PBE0-D3(BJ)//ωB97X-D3(BJ) gives a ligand-transfer intermediate in the gas-phase reaction MoO2F2 + AlCl3 → MoO2ClF + AlCl2F (singlet, with both the reactant and the product bonds) (remark: not checked against measurements) an enthalpy relative to the separated reactants at 298 K of -99.3 kJ mol⁻¹. PBEsol (partly with r2SCAN force constants) + T-matrix and Boltzmann transport gives Na on Si's site in 4H-SiC (P63mc) (4H polytype, quasi-cubic (k) Si site, neutral, 3 unpaired electrons, 1e20 defects/cm³) (remark: the same calculation in r2SCAN missed its lab check; leaves out scattering by the defect's spin or reorientation; the change in the bonds probably reaches beyond the atoms calculated; from a small supercell, whose images affect the defect strongly) a mode-averaged phonon-defect scattering rate at 2 THz with only the interatomic force constants (IFCs) perturbed of 0.88 ns⁻¹, a mode-averaged phonon-defect scattering rate at 3 THz with only the interatomic force constants (IFCs) perturbed of 6.5 ns⁻¹, a mode-averaged phonon-defect scattering rate at 4 THz with only the interatomic force constants (IFCs) perturbed of 84 ns⁻¹, a mode-averaged phonon-defect scattering rate at 6 THz with only the interatomic force constants (IFCs) perturbed of 94 ns⁻¹, a mode-averaged phonon-defect scattering rate at 8 THz with only the interatomic force constants (IFCs) perturbed of 130 ns⁻¹ and a mode-averaged phonon-defect scattering rate at 12 THz with only the interatomic force constants (IFCs) perturbed of 130 ns⁻¹. r2SCAN+rVV10//rev-vdW-DF2 gives the dissociation of adsorbed CH3C into adsorbed CH2C and H on the Al/Ir-terminated IrAl(110) surface (remark: not checked against measurements) a reaction energy relative to isolated adsorbed species, without coadsorbate interactions of 0.01 eV. r2SCAN ΔSCF on r2SCAN+rVV10 geometries predicts that a surface Si atom (bonded to 3 N, and to Cl of the adsorbate; 0.4 Å above the adsorbate-free surface's top heavy atom; Si-N 1.68 to 1.74 Å, Si-adsorbate Cl 2.21 Å) beside reacted HfCl4 (split into Cl2Hf (on N and Si) and 2 × Cl (on Si)) on bare (10-10)-oriented β-Si3N4 surface (areal coverage of 0.76 per square nanometer) (remark: its lab check passed, but had no case like this; other products may be lower) has a Si 2p3/2 core ionization energy (relative to the vacuum level of the surface with no adsorbate, calibrated using one experimental peak) of 108.57 eV, a ΔBE(Si 2p3/2) vs. the substrate peak of 1.18 eV, a ΔBE_initial(Si 2p3/2) vs. substrate peak of 1.19 eV and a relaxation contribution to the Si 2p3/2 chemical shift with respect to the substrate peak of -0.01 eV. hybrid DFT (HSE06) predicts that a C_i-H_i pair in Si (net magnetization 1 μB (q = 0), 0 μB (q = -1)) has a ΔQ in the one-dimensional configuration coordinate diagram (0/-1) of 2.48 amu^½ Å and a largest atomic displacement between the 0 and -1 charge states of 0.33 Å. r2SCAN+rVV10 predicts that InGaZnO4 (amorphous, initially bare) after 2-for-1 substitution of Br for O at 6.0 O sites per square nanometer (surface area of 1.16 nm² per cell) (remark: a rebuilt layer, which a real surface needn't reach; from a provisional projection; one patch of a glass that a learned potential made) has a back-bond strength as mean ICOHP before modification, Zn–O bonds that stay intact at surface Zn bonding to 1 added Br of -2.07 eV and a final-state average ICOHP of the unbroken back bonds to O of surface Zn atoms having 1 added Br neighbours of -1.68 eV. ωB97M-V/SMD//B3LYP-D4 predicts that the second transition state in the aqueous cleavage of the Si-C bond of SiF3-CH3 (a cluster model of a low-k organosilicate) by HF with H3O⁺ (3 further explicit waters, etchant at 1 mol/L, its parts already together, associative path; at this point: Si-O forms, Si-C breaks and H transfer) has a Si–C(leaving group) Wiberg bond index of 0.46, an IAO charge on the central Si atom of 2.04 e and a net atomic charge of the leaving C from IAO population analysis of -0.87 e. ωB97M-V/C-PCM//B3LYP-D4 predicts that hydrolysis of the Si–N bond in the silicon nitride cluster model Si(NH2)(OH)2-N(SiH3)2 by water in aqueous solution (neat H₂O, associative path, 3 added explicit H₂O) (remark: this method missed its lab check; the change with temperature is unreliable; ωB97M-V's Si-N barriers are far below those from measured etch rates) has a log10 of the per-bond transition state theory rate in s⁻¹ at 80 °C in pure H2O of 0.2 and a log10 of the per-bond transition state theory rate in s⁻¹ at 160 °C in pure H2O of 0.8.